DFT results

compound, space group, case, theory, remark, electron effective mass m* [m_e]
In2SrBa2As4, C2/m, -, r2SCAN, -, 0.26
MgMn2F6, R-3, -, r2SCAN+rVV10, -, 0.57
BeSrAsH, P3m1, -, LDA, -, 0.67
Zn2Cd3MgTe4S2, Cm, -, PBEsol, -, 0.10
BiTaY2O8, I-4m2, -, HSE06, -, 0.77
LiH3O2, C2/m, -, PBEsol+D3, -, 0.55
Rb2GeClIBr2, Immm, -, PBEsol+D3(BJ), -, 0.09
TeS2, C2, "sheet, 2 layers", LDA, -, 0.92
Ca4Mg3CoS8, Fmm2, -, r2SCAN, doubtful, 6.54
BiSbSeTe2, Cm, -, r2SCAN+D4, -, 0.10
WSSe, Pnnm, "free-standing 2D crystal, 3L", mTASK, -, 0.29
Cs4H2FBr, Pmmm, -, PBEsol, -, 0.66